TaS₂, 2D sheet | DFT-PBEsol | work function: 5.1 eV
HfSnSe₄, 2D sheet | DFT-PBE | work function: 5.7 eV